With RPBE on rescaled r²SCAN geometries, we obtain for Sᵢ in TiSi₂ (titanium silicide) [#70] (minimum-energy configuration, S_Si plus kicked-out Si, S coordination 5 Ti + 4 Si, off-lattice host Si, S₂(g) as the S reservoir) (remark: not checked against measurements) an E_sol (no ZPE) of 2.02 eV and an energy of solution corrected for zero-point vibrations using r2SCAN frequencies of 2.05 eV.
With r²SCAN with HSE06 band edges, we obtain for Rh_Ti in tetragonal BaTiO₃ [#99] (best-case growth conditions for incorporation, μ_Rh = -0.9 eV and μ_Ti = -8.58 eV with the elemental standard states as zero) (remark: the perfect host is probably unstable at 0 K; the defect may not keep this charge in a larger cell; not checked against measurements) a formation energy in the -3 charge state with the Fermi level at the valence band maximum of 8.22 eV.
Calculations on the (110) face of copper with one germanium atom incorporated substitutionally in its first atomic layer with rev-vdW-DF2 (remark: this method missed its lab check on pure metals) yield a substitutional energy of Ge at the Cu site (μ_Ge and μ_Cu from the pure solids) of -0.73 eV and a segregation energy E_seg with respect to the same type of site at a depth of 3.7 Å (negative if this site is favoured) of -0.79 eV.
With r²SCAN, we obtain for Ag impurity at the Σ5 (210)[001] symmetric tilt grain boundary in face-centered cubic Ir (areal solute density 1/0.83 nm⁻²) (remark: this method missed its lab check) a segregation energy at the most stable site, relative to a substitutional site in bulk Ir (negative = favorable segregation) of -1.04 eV.